Simulation summary

According to r2SCAN+U, Cu2Ti3VP6O24 in P1, No. 1 has an electrons per atom (filled shells, P 3p) of 1.0, a band centre from the Fermi level (filled shells, P 3p) of -7.21 eV, an electrons per atom (filled shells, O 2p) of 5.0 and a band centre from the Fermi level (filled shells, O 2p) of -4.97 eV.

At the r²SCAN level, Sc3Zr2Al in Cmmm shows a net magnetic moment of 0.12 μB/atom.

At the r²SCAN level, FrBe2BO3F2 in R32, No. 155 shows a formation energy of -3.02 eV/atom.

According to r²SCAN, Sn3AuAs2 in Immm, No. 71 has a colour CIELAB (L*) of 91, a colour CIELAB (a*) of 1, a colour CIELAB (b*) of 1 and a colour CIELAB (C*) of 1.

At the r²SCAN level, PtRuMoTa in Pmmm, No. 47 shows a shear modulus of 133 GPa, a Young's modulus of 345 GPa, a Poisson ratio of 0.30, a density of 15.5 g/cm³, a hydrostatic bulk modulus of 284 GPa and a universal anisotropy index of 1.0.

According to r²SCAN, YKSiS4 in P21, No. 4 has an electron density of states mass of 2.4 m_e, an effective density of conduction states at 300 K of 9.6e+19 per cm³, a distance to the next conduction band of 0.35 eV, a hole mass of 2.0 m_e, a hole density of states mass of 3.6 m_e and an effective density of valence states at 300 K of 1.7e+20 per cm³.

At the r²SCAN level, NiZnGa in Amm2 shows a formation energy of -0.28 eV/atom.

At the r²SCAN level, Bi2Ag5F12 in C2/m, No. 12 shows an electrons per atom (filled shells, Ag 4d) of 9.8, a band centre from the valence band top (filled shells, Ag 4d) of -1.74 eV, an electrons per atom (filled shells, Bi 6s) of 1.9, a band centre from the valence band top (filled shells, Bi 6s) of -7.65 eV, an electrons per atom (filled shells, Bi 6p) of 0.9 and a band centre from the valence band top (filled shells, Bi 6p) of -4.69 eV.